DFT results

At the GGA-PBEsol level, a (100) surface slab of vanadium dioxide (ca. 9 Å thick, outermost oxygen exchanged for selenium) shows a density of states N(E) averaged over approximately E$_{F}$ ± 0.2 eV of 0.468 states/eV per atom, a spin polarization around the Fermi energy of 74.52 % and a maximum atom-resolved spin moment of 1.047 Bohr magnetons.